{"formula": "PtSe2 (platinum diselenide)", "sg": "R-3m", "xc": "HSE06+SOC", "electrical conductivity per relaxation time σ/τ of the undoped material at 600 K [×10¹⁸ per Ω m s]": 0.011, "electrical conductivity per relaxation time σ/τ of the undoped material at 900 K [×10¹⁸ per Ω m s]": 0.22}
{"formula": "GeMg2N4Si", "sg": "Pmn2_1", "xc": "r2SCAN meta-GGA", "remark": "signs depend on the cell's orientation", "ionic Pockels tensor component r33^ion [pm/V]": -1.08, "ionic Pockels tensor component r13^ion [pm/V]": 0.75, "ionic Pockels tensor component r51^ion [pm/V]": 0.55, "ionic Pockels tensor component r23^ion [pm/V]": 0.73, "ionic Pockels tensor component r42^ion [pm/V]": 0.43}